Calculated properties

unsupported (111) nanosheet comprising 5 cationic layers of orthorhombic Pbcn-HfO2, indexed with a = 4.9 Å, b = 5.7 Å, c = 5.2 Å, clean slab biaxially strained by -1.5%
functional: r²SCAN+rVV10
remark: not checked against measurements; it may have no barrier to the lower form; only metastable; the k-mesh can miss a band edge
ionisation energy I measured to the upper of the slab's two vacuum levels: 7.27 eV
ionization potential (IP) at the face with the lower vacuum level: 7.13 eV
depth of the conduction band minimum below the higher of the two surface vacuum levels: 2.66 eV
electron affinity (EA) on the lower-vacuum-level side: 2.51 eV